Computed values

## monoclinic HfO2 (P21/c), Si on Hf's site next to interstitial N, charge -1, at a 4-fold site of O, C1 symmetry
HSE06 at r²SCAN's lattice results
⟨d(Si–O)⟩ over 3 O neighbors of the defect Si: 1.662 Å
length of the defect's N-O bond: 1.427 Å

## ZrHfO4 (Pc, no. 7), silicon-for-hafnium substitution, polar orthorhombic phase, Hf and Zr in alternate (001) planes, charge 0, C1 symmetry
PBEsol at r²SCAN's lattice results
remark: the structure may be metastable in r2SCAN
⟨d(Si–O)⟩ over 3 O neighbors of the defect Si: 1.640 Å